Simulation summary

| formula | space group | method | remark | average electron effective mass [m_0] |
|---|---|---|---|---|
| CsMg2Zn2As3 | No. 47 | PBEsol | - | 0.13 |
| KScS2 | No. 5 | mBEEF | doubtful | 3.35 |
| HgZn4S3Se2 | No. 119 | MGGAC | - | 0.19 |
| C5H10CdN4O4S2 | No. 19 | HSE06+D3(BJ) | doubtful | 4.86 |
| Sc3AlGaN5 | No. 44 | PBEsol | - | 0.32 |
| Pb3Cd2S5 | No. 160 | rev-vdW-DF2 | - | 0.25 |
| LiZn2AlSe4 | I-4 | rSCAN | - | 0.19 |
| SrSnOSe2 | No. 19 | r2SCAN | - | 0.31 |